DFT results

| crystal | case | method | remark | result |
|---|---|---|---|---|
| gas-phase reaction [Cu(NMe2)]2 → 2 Cu(NMe2) | - | a collision-limit estimate on ωB97M-V//PBE0-D3(BJ) | not checked against measurements | log10 k∞ (s⁻¹), upper bound, 200 °C -7.4; log10 k∞ (s⁻¹), upper bound, 300 °C -2.7; log10 k∞ (s⁻¹), upper bound, 400 °C 0.6 |
| single Co adatom on a free-standing pristine GaSe monolayer | - | r2SCAN+rVV10 | not checked against measurements | activation energy for penetration of the sheet from its lowest-energy site 1.68 eV |
| alpha-Si3N4 | B_N, 2a site, CN = 3 (Si), d_avg = 1.73 Å | DFT-r2SCAN | - | r_min(B–N), charge state q = +2 1.58 angstrom; Δr(B) from the lattice site, q = +2 0.80 angstrom; r_min(B–N), charge state q = +1 1.64 angstrom; Δr(B) from the lattice site, q = +1 0.71 angstrom; r_min(B–N), charge state q = 0 1.72 angstrom; Δr(B) from the lattice site, q = 0 0.62 angstrom |
| diamond cubic Si | Bi_Si–Si_i complex, Cs-symmetric defect, net charge 0 | HSE06 at r2SCAN's lattice | further local modes may be missing | length of the defect's shortest silicon–silicon bond in a supercell of 64 sites with one k-point 2.269 angstrom |